{"compound": "In2B4SbAs5", "space_group": "Cm, No. 8", "method": "BEEF-vdW", "remark": "doubtful: it includes the strain energy of another functional's geometry", "E_form [eV atom⁻¹]": 0.22}
{"compound": "monazite-type CaSO4", "space_group": "P21/c", "system": "neutral O interstitial, 24-atom cell, from the pure elements", "method": "r2SCAN+rVV10", "defect formation enthalpy ΔH_f [eV]": 2.69}
{"compound": "AgGeSiP3", "space_group": "P1, No. 1", "method": "HSE06 hybrid DFT", "average volume per atom [A^3/atom]": 20.1}
{"compound": "ordered BaCd0.5Zn0.5OS", "space_group": "P3m1, No. 156", "method": "SevenNet-0+D3(BJ) (machine-learned potential)", "VRH shear modulus G [GPa]": 19.65, "polycrystalline Young's modulus (Hill) [GPa]": 52.89, "C11 [GPa]": 80.03, "C12 [GPa]": 45.28, "C13 [GPa]": 45.97, "C33 [GPa]": 80.21}